Calculated properties

[r2SCAN+U] AgNiF3 (Pnma): largest spin magnetic moment in an atom-centered sphere = 1.74 μB, mean spin-splitting energy over the uppermost 1 eV of the occupied bands = 0.003 eV, average spin splitting in the lowest 1 eV of unoccupied states = 0.005 eV, relative energy of the lowest-lying non-altermagnetic spin structure (lowest altermagnet taken as zero) = 8.2 meV per magnetic atom